{"compound": "otherwise H-terminated Si(001)-(2×1)", "system": "reaction SiH2Cl* + H* → SiH2* + HCl(g) (elimination from an adsorbed fragment; the group's Cl leaves with the other site's H, and its Si atom bonds to that site) at neighbouring atoms of two dimers in one row (Si-SiH2Cl and Si-H), 2.36 nm² cell", "method": "ωB97M-V//r2SCAN+rVV10", "remark": "not checked against measurements", "activation barrier relative to the start of the reaction pathway [eV]": 3.20, "energy barrier of the reverse surface reaction, from adsorbed products [eV]": 1.16, "overall activation energy, largest rise from any state to a later one, with desorption included [eV]": 3.20}
{"compound": "a-InZnO (In:Zn = 2:1)", "system": "In atom (with a share of the trapped electrons; neighbours O at 2.15, 2.18 and 2.36 Å; H at 1.99 Å; nearest metal Zn at 2.87 Å; 1.85 Å from the defect) at an O vacancy holding one H (charge -1; as H on metal; the missing O was bonded to 3 In and 1 Zn; nearest metals In at 1.8 Å, In at 2.0 Å, Zn at 2.1 Å, In at 3.2 Å and In at 3.4 Å)", "method": "LAK ΔSCF on r2SCAN geometries", "remark": "not checked against measurements; a learned potential made the glass; it may ionize in a larger cell; metals trap two of the electrons, and in HSE06 such forms are almost never as stable as charge +1; includes a lasting rearrangement of the glass; without the cell's charged background, about 0.2 eV higher per unit of positive charge", "In 3d core-level binding energy shift relative to the In average in the defect-free film [eV]": -0.48}
{"compound": "gaseous cyclohexene", "system": "C atom (bonded to H and 2 C; one of 2 alike), isolated molecule", "method": "r2SCAN+rVV10", "C-H bond distance [Å]": 1.09, "length of the shortest carbon–carbon bond [Å]": 1.33, "maximum bond distance r_max(C–C) [Å]": 1.50}
{"compound": "MoOI adsorbed on the Mo(321) surface", "method": "detailed balance with unit sticking on rev-vdW-DF2", "remark": "this method missed its lab check on binding energies", "log10 of the desorption rate constant in s⁻¹ at 200 °C": -60.9, "log10 of the desorption rate constant in s⁻¹ at 300 °C": -47.1, "log10 of the desorption rate constant in s⁻¹ at 400 °C": -37.4}
{"compound": "gas-phase ion-pair formation e⁻ + SiMe2Cl → SiMe2⁺ + Cl⁻ + e⁻", "method": "PBE0-D3(BJ)//ωB97X-D3(BJ)", "remark": "not checked against measurements", "thermodynamic energy threshold E_thr at 0 K [eV]": 8.02}
{"compound": "gaseous GeMe2(StBu)", "system": "name: (tert-butanethiolato)dimethylgermanium", "method": "ωB97M-V//ωB97X-D3(BJ)", "remark": "not checked against measurements", "adiabatic electron affinity [eV]": 1.84}
{"compound": "reaction H2* + Br* → HBr* + H* on Mo/N-terminated β-Mo2N(001)", "method": "optB88-vdW//rev-vdW-DF2", "remark": "not checked against measurements", "ΔE_rxn (species adsorbed separately) [eV]": 1.90}
{"compound": "the reaction AlH3(N(CH3)3)* → AlH3* + N(CH3)3* on Al-terminated γ-TiAl(110)", "method": "optB88-vdW//rev-vdW-DF2", "remark": "this method puts whole depositions too far uphill", "ΔE_rxn (species adsorbed separately) [eV]": 0.22}